Heusler AlCu2Zr
functional: r2SCAN + SOC
remark: not checked against measurements
areal ballistic conductance for transport normal to the (001) plane: 0.567 ×10¹⁵ S/m²
areal ballistic conductance for transport normal to the (110) plane: 0.605 ×10¹⁵ S/m²
areal ballistic conductance for transport normal to the (111) plane: 0.643 ×10¹⁵ S/m²
ballistic conductance per area, mean over all planes: 0.610 ×10¹⁵ S/m²

clean Ru(0001), reaction [C4H10O3P]H* + Hf(OtBu)4 → [C4H10O3P]Hf(OtBu)3* + tBuOH (Hf(OtBu)4 = tetrakis(tert-butoxo)hafnium) at a full inhibitor layer of butylphosphonic acid (bound by BuPO3H2 → PC4H10O3* + ½ H2; 5.7 per nm²), lateral cell area 1.57 nm², under 10 Pa of gas
functional: transition-state theory on rev-vdW-DF2//r2SCAN+rVV10
remark: not checked against measurements; from a constrained structure, not a true saddle; its electronic state is in doubt; the reference layer relaxed to a lower form; with estimated vibrations
Ea(from adsorbed state, 250 °C) in the Arrhenius rate law: 5.27 eV
base-10 logarithm of the unimolecular rate constant from the adsorbed state in s⁻¹ at 250 °C: -39.0
log10 of the reaction probability per surface collision at 250 °C: -53.5

Si–H bond scission in SiHF2-H by F⁻(aq), microsolvated by 3 extra waters, 1 mol/L etchant, associative route
functional: r2SCAN-D4/SMD//B3LYP-D4
remark: this method missed its lab check; no saddle was found, so a constrained structure stands in for it
Gibbs free energy of the first transition state (Si-F bond formation) relative to the separated reactants at 25 °C: 27.8 kJ/mol

AlMe2Cl adsorbed on bare NiAl(110), coverage 1.08 per nm², intact
functional: r2SCAN+rVV10
adsorbate charge state from Bader charge analysis (net charge, electron gain negative): -0.14 e
adsorbate-induced work-function shift, Δφ: 0.10 eV

transition state for O diffusion into Al/Sc-terminated Al3Sc(111), weakest-bound atom of a 10.3 atoms/nm² O adlayer (9 per supercell), between its preferred adsorption site and its preferred subsurface site in the top 2.15 Å, others still adsorbed
functional: rev-vdW-DF2
remark: the layer reconstructs the surface, and other reconstructions may be lower
h_O above the clean-surface top atomic plane: -0.76 angstrom
shortest O–Al distance: 1.84 angstrom
shortest O–Sc distance: 2.14 angstrom
nearest-neighbor O–O distance between this atom and the rest of the layer: 2.50 angstrom
net Bader charge of O: -1.69 e

cyclo[CCH2CH2CCHCH2CH2CH]_ads → cyclo[CCCH2CH2CCHCH2CH2]_ads + H_ads at the iridium (211) surface
functional: harmonic transition-state theory on r2SCAN+rVV10//rev-vdW-DF2
remark: the same calculation in rev-vdW-DF2 missed its lab check on barriers
decadic logarithm of the forward rate coefficient in s⁻¹ at 200 °C: 13.0
decadic logarithm of the forward rate coefficient in s⁻¹ at 300 °C: 13.1
decadic logarithm of the forward rate coefficient in s⁻¹ at 400 °C: 13.1
base-10 logarithm of the per-site reverse rate constant in s⁻¹ at 300 °C and unit coverages: 2.9

substitutional F at the O site in amorphous InGaZnO4 quenched at 3 K/ps, at an O site with original In–O bond lengths of 2.06, 2.09 and 2.10 Å
functional: DD-PBE0
remark: a learned potential made the glass; not checked against measurements; one site in one model
reaction energy for filling the oxygen vacancy with ½F2 (charge state 0 → +1, Fermi level at the CBM, negative if favorable): -3.93 eV
reaction energy for filling the oxygen vacancy with ½F2 (charge state +2 → +1, Fermi level at the CBM, negative if favorable): -5.55 eV

dissociation of IrF2(NH2)⁻ into IrF(NH2) and F⁻ in the gas phase
functional: ωB97M-V//ωB97X-D3(BJ)
remark: not checked against measurements; a ground state's spin is unsure
dissociation energy at 0 K: 2.53 eV

Mo2N (I41/amd), freestanding [100]-oriented nanowire, 0.57 nm in diameter,, wire stoichiometry Mo6N3, 9 atoms in the 1D unit cell
functional: RPBE on rescaled r2SCAN geometries
remark: partly reconstructed from the ideal cut
broadened density of states at the Fermi level (EF in the band gap): 0.0679 states/(eV atom)

gaseous B(SiH3), name: (silyl)boron
functional: binary-encounter-Bethe (BEB) theory on Hartree-Fock orbitals with an ωB97M-V threshold
remark: not checked against measurements; a structure keeps a stray imaginary mode
σ_ion (total, electron impact, 10 eV): 0.413 Å²
σ_ion (total, electron impact, 12 eV): 0.919 Å²
σ_ion (total, electron impact, 15 eV): 1.79 Å²
σ_ion (total, electron impact, 20 eV): 3.55 Å²
σ_ion (total, electron impact, 30 eV): 5.75 Å²
σ_ion (total, electron impact, 50 eV): 6.99 Å²

amorphous In-Ga-Zn oxide (In:Ga:Zn = 4:1:1), In atom (neighbours O at 2.00, 2.06, 2.14, 2.16 and 2.40 Å; nearest metal In at 3.04 Å; 2.34 Å from the defect) at an O vacancy (charge +2; the missing O was bonded to 1 In, 1 Ga and 2 Zn; nearest metals In at 2.3 Å, Zn at 2.4 Å, Zn at 2.5 Å, Ga at 3.1 Å and Zn at 3.2 Å)
functional: r2SCAN
remark: not checked against measurements; a learned potential made the glass; includes a lasting rearrangement of the glass; without the cell's charged background, about 0.2 eV higher per unit of positive charge; with the core hole its sign may differ
initial-state indium 1s core-electron binding energy minus its mean value in the film without defects: 0.25 eV
In 1s binding energy shift in the initial-state approximation, relative to the same atom without the defect: 0.65 eV

cubic InP (F-43m), point defect V_In, charge -2, spin 1/2, about C3v symmetry, nucleus: In with 4 P at 2.51 to 2.59 Å, 4.9 Å from the atom with the most spin, mean of 6 alike
functional: r2SCAN on HSE06 geometries
remark: the isotropic part lacks core polarization; in a test radical the isotropic part was over 25% off the all-electron value
¹¹⁵In isotropic hyperfine constant: -9.64 MHz
¹¹⁵In anisotropic HF coupling A_aniso (A∥ = A_iso + 2A_aniso): 0.24 MHz

freestanding (101)-oriented HfO2 thin film 8 cation layers thick, cut from the ferroelectric orthorhombic Pca2_1 phase, P ∥ c, OH⁻(ads) on the P+ face and H⁺(ads) on the P− face, 2 of each per 36 Å² cell
functional: r2SCAN+rVV10
remark: not checked against measurements
mean cation–O bond length for 2-coordinate O on the negatively polarized surface: 2.09 angstrom
mean QTAIM charge of O coordinated by 2 cations at the negative-polarization surface: -1.34 e
mean cation–O bond length for 3-coordinate O on the negatively polarized surface: 2.12 angstrom
mean QTAIM charge of O coordinated by 3 cations at the negative-polarization surface: -1.31 e
average M–OH distance for OH bridging 2 metal centers on the P− side: 2.21 angstrom
mean Bader charge of μ_2-OH on the face at the negative end of the polarization: -0.71 e

a stack of α-In2Se3-type In2S3 (fourfold side down), α-In2Se3-type In2S3 (fourfold side up) and α-In2Se3-type In2S3 (fourfold side up) (bottom to top) in AbBcA BaCcB CbAaC stacking, sites lettered from the bottom, anions in capitals
functional: rev-vdW-DF2
remark: not checked against measurements; rough, as the gap is nearly or fully closed
Eb per interface: 16.52 meV Å⁻²
out-of-plane potential difference (top minus bottom, in vacuum): 1022.3 mV
perpendicular 2D polarization P⊥ (positive from bottom to top): 9.052 pC/m

aqueous [Cu(C2H7NO)2]⁺, linear, singlet, ligand bound by 2 amine N, protonated at alcohol O ×2; ligand, in any protonation state: ethanolamine
functional: ωB97M-V/SMD//B3LYP-D4 with no outer waters
E_HOMO: -8.888 eV
lowest unoccupied molecular orbital (LUMO) energy (state may be diffuse): 0.822 eV
implicit solvation energy: -246.1 kJ/mol
magnitude of the dipole moment with the center of mass as origin: 5.83 D

Cu_5 cluster on TiN(111) with F at 100% of the next-layer N sites, lowest-energy structure lying parallel to the surface
functional: r2SCAN+rVV10
remark: an idealized termination; the flat form isn't level
smallest Cu-Cu separation within the cluster: 2.30 angstrom
shortest distance to a surface F atom: 2.16 angstrom
Bader net charge on the supported cluster (positive = electron-deficient): 0.42 e
total Hirshfeld spin moment of the cluster: 0.6 μB
metal–support adhesion energy of the whole cluster, with the free cluster held in its adsorbed shape (positive if bound): 0.87 eV

gas-phase reaction TaH3Cp2 → TaHCp2 + H2
functional: PBE0-D3(BJ)
remark: not checked against measurements
enthalpy of reaction at 298 K: 129.2 kJ/mol
ΔrS(298 K, 1 bar): 143 J/(mol K)

gas-phase reaction BiPh3 + NH3 → BiPh2(NH2) + C6H6
functional: PBE0-D3(BJ)
remark: not checked against measurements
enthalpy of reaction at 298 K: 1.2 kJ/mol
entropy change of the reaction at 298 K and 1 bar: 24 J/(mol K)

aniline adsorbed on bare α-quartz SiO2(0001), closed by siloxane bridges, molecular adsorbate, areal density 0.70 nm⁻²
functional: r2SCAN+rVV10
adsorbate charge state from Bader charge analysis (net charge, electron gain negative): 0.04 e
ΔE_vac on adsorption: -0.27 eV

clean Mo(110), H2 adsorbed on a full inhibitor layer of ethanol (bound by EtOH → C2H5O* + ½ H2; 5.9 per nm²), surface cell area 1.54 nm²
functional: r2SCAN+rVV10
remark: the reference surface relaxed to a lower form
closest H···H contact between the adsorbed molecule and the surface: 2.62 angstrom
net Bader charge of the adsorbed molecule: 0.00 e

freestanding (010)-oriented Hf0.5Zr0.5O2 thin film 6 cation layers thick, cut from the ferroelectric orthorhombic Pca2_1 phase, unpassivated surfaces, +1.5% equibiaxial strain, polar direction c, Hf and Zr ordered in alternate layers
functional: r2SCAN+rVV10
remark: not checked against measurements; it may have no barrier to the lower form; only metastable
average bond distance in metal layer 1 counting inward from the surface (mean of top and bottom): 2.080 angstrom
average bond distance in metal layer 2 counting inward from the surface (mean of top and bottom): 2.148 angstrom
average bond distance in metal layer 3 counting inward from the surface (mean of top and bottom): 2.155 angstrom

interstitial H near the interface of Si3N4 on the polar faces of Al0.25Ga0.75N, 5.0 Å into the amorphous Si3N4 from interface 1, the metal face, (0001), of Al0.25Ga0.75N against Si3N4, bonded to 1 N at charge +1, bonded to 1 Si at charge -1, Fermi level at the VBM of Al0.25Ga0.75N, against H2 molecules
functional: r2SCAN
remark: one site in one model; not checked against measurements
defect formation energy in charge state 0: 1.89 eV
defect formation energy in charge state -1: 2.99 eV

gas-phase reaction CH3CH2CH2N(CH3)CH3 → CH3N(CH2)CH3 + C2H5
functional: a collision-limit estimate on ωB97M(2)//PBE0-D3(BJ) with Lindemann falloff
remark: not checked against measurements
log₁₀ kub (s⁻¹), upper bound at T = 300 °C and p(N2) = 100 Pa: -10.3

amorphous oxide with a metal composition of In:Ga:Zn = 2:2:1, O atom (bonded to 2 In and 1 Ga at 1.85 to 2.19 Å), defect-free, melt-quenched sample 1
functional: HSE06 on r2SCAN geometries
remark: such values missed their lab check; a learned potential made the glass
C_Q(¹⁷O): 3.64 MHz